First-principles data

Q: What does GGA-PBE give for CdMn3Te4 [#160] (ε_biax = +2.4% in the (0001) plane, all other strains zero)?
A: The magnetization M is 1.88 μB/atom.

Task: estimate the GGA-PBE result for AsFeSY [#129].
Answer: magnetization M 0.47 μB/atom

Task: estimate the GGA-PBEsol result for AuCrS2 [#166] (remark: not the ground state).
Answer: magnetization M 0.75 μB/atom

Task: estimate the GGA-PBE result for CuF6Sn [#148] (-1% axial strain in the [0001] direction).
Answer: magnetization M 0.12 μB/atom